Simulation summary

We ran r2SCAN meta-GGA on C_O in m-hafnia (on the O site with 3 Hf neighbours at a mean 2.08 Å, net spin 1 μB at charge +5 and 0 μB at charge +4) (remark: it has rearranged away from the named sites; one charge is never the lowest (negative U); from an extrapolated curve; such values missed their lab check) and found that its relaxation energy (charge +5, from the geometry of charge +4) is 2.88 eV.
When H_i in α-quartz silica (net spin 1 μB at charge 0 and 0 μB at charge -1) is calculated with HSE06 hybrid DFT (remark: one charge is never the lowest (negative U); such values missed their lab check), the relaxation energy (charge 0, from the geometry of charge -1) is 2.57 eV and the relaxation energy (charge -1, from the geometry of charge 0) is 2.70 eV.